Calculated properties

At the r2SCAN with HSE06 band edges level, substitutional Gd on the Si site (Gd_Si) in 4H-carborundum (Wyckoff 2a site, 4-fold coordinated by C, mean neighbour distance 1.88 Å) (remark: a further charge may be stable; this method missed its lab check) shows a highest stable charge of 1 e and a lowest stable charge of -1 e.